Task: estimate the PBEsol result for tetragonal LiBaInSb2 (I-4m2) (remark: without LO-TO splitting).
Answer: highest phonon wavenumber at q = 0 (without LO–TO splitting) 286 cm^-1

Task: estimate the PBEsol result for tetragonal ScCuOS (P4/nmm) (remark: without LO-TO splitting).
Answer: highest phonon wavenumber at q = 0 (without LO–TO splitting) 583 cm^-1

Q: What does HSE06 give for orthorhombic Ca4OS3 (Pmn21) (sheared by +3.6% between the [100] and [010] axes) (remark: without LO-TO splitting)?
A: The highest phonon wavenumber at q = 0 (without LO–TO splitting) is 378 cm^-1.

Task: estimate the BEEF-vdW result for YNiCu (P-6m2) (remark: without LO-TO splitting).
Answer: highest phonon wavenumber at q = 0 (without LO–TO splitting) 223 cm^-1

Task: estimate the r2SCAN result for monoclinic RbAuSeS2 (C2/c) (remark: without LO-TO splitting).
Answer: highest phonon wavenumber at q = 0 (without LO–TO splitting) 362 cm^-1

Task: estimate the LDA result for monoclinic SnBr2 (C2/m) (remark: without LO-TO splitting).
Answer: highest phonon wavenumber at q = 0 (without LO–TO splitting) 160 cm^-1

Task: estimate the PBEsol result for tetragonal Zr3Zn2In (P4/mmm) (remark: without LO-TO splitting).
Answer: highest phonon wavenumber at q = 0 (without LO–TO splitting) 203 cm^-1

Task: estimate the PBEsol result for tetragonal Sc8Zr2ZnHg (I4/mmm) (uniaxial strain ∥ [110]: +2%) (remark: without LO-TO splitting).
Answer: highest phonon wavenumber at q = 0 (without LO–TO splitting) 222 cm^-1